- MgZn2In2O6 (R3m), -1% biaxial strain in the (11-20) plane: DFT-PBEsol (remark: doubtful) direction-averaged optical dielectric constant 4.679, directionally averaged long-wavelength refractive index 2.163